According to dielectric-dependent range-separated hybrid r2SCAN, P on S's site beside a vacancy of S in the same plane in free-standing monolayer 2H-MoS2 has a most stable charge with Fermi level in mid gap of -1 e, a highest stable charge of 1 e and a lowest stable charge of -1 e.
At the HSE06 level, F on Se's site beside a vacancy of Se across the layer in free-standing monolayer 2H-WSe2 shows a most stable charge with Fermi level in mid gap of 0.00 e, a highest stable charge of 1 e and a lowest stable charge of -1 e.